Computed values

- Hf4NiIr [No. 97], (100) slab: DFT-r2SCAN surface energy γ 2.05 J/m²
- ZrFeCo [No. 74], (112) slab: DFT-r2SCAN surface energy γ 2.39 J/m²
- HgSn2As2 [R-3m], (10-11) surface: r2SCAN+rVV10 (remark: perhaps lowered by a distortion) surface energy γ 0.50 J/m²
- ordered chalcopyrite ZnSnP2, (116) slab: DFT-r2SCAN surface energy γ 0.91 J/m²
- Ni2Se3 [No. 163], (2-1-12) slab: DFT-r2SCAN surface energy γ 0.49 J/m²
- AgMg2InS4 [No. 8], (001) slab: r2SCAN+rVV10 surface energy γ 0.63 J/m²
- HfGeTe3 [No. 62], (102) slab: r2SCAN+rVV10 surface energy γ 0.21 J/m²
- CdAlBiTe [No. 160], (01-18) slab: DFT-PBEsol surface energy γ 0.37 J/m²
- cryolite-type Na3InF6, (11-1) slab: DFT-r2SCAN surface energy γ 0.50 J/m²
- CaHgCd2Se4 [No. 121], (110) slab: r2SCAN+rVV10 surface energy γ 0.45 J/m²
- L12 MnNi3, (111) slab: DFT-r2SCAN surface energy γ 2.19 J/m²
- ErFe2Co2B [No. 35], (010) slab: DFT-r2SCAN surface energy γ 2.18 J/m²